CuGe2As3 (space group Cc) | r2SCAN meta-GGA (remark: without LO-TO splitting) | highest-frequency Γ mode without LO–TO splitting: 276 cm^-1
OsAsSe (space group #14) | PBEsol+U | cell volume per atom: 17.6 Å³ per atom
ScAg₂Ga (space group #123), at the lattice parameters of ScPd₂Ga | r2SCAN meta-GGA | mean nearest-neighbour (NN) spacing: 2.755 angstrom | average distance from the Ag site to its 14 nearest neighbors: 2.947 angstrom
ReO3-type CaZrF₆, (001) biaxial strain, ε = +0.8% | r2SCAN meta-GGA | lowest zone-centre optic mode frequency (negative when imaginary): 36.06 cm^-1 | ε_∞ (isotropic average): 1.889 | long-wavelength refractive index n_∞ averaged over polarisation directions: 1.374 | Δn (n_e − n_o): 0.000
Ta2MoWN4 (space group Amm2) | r2SCAN meta-GGA | cell volume per atom: 10.5 Å³ per atom
GeCd₂Zn₃O₆ (space group #146) | PET-OMat-S (machine-learned potential) | lowest zone-centre optic mode frequency (negative when imaginary): 65.36 cm^-1
La4Rh4AgAu (space group C2/m) | GGA-PBEsol | ΔH_f: -0.60 eV per atom
Y₂VSbO₈ (space group #119) | GGA-PBEsol | bulk modulus B: 133 GPa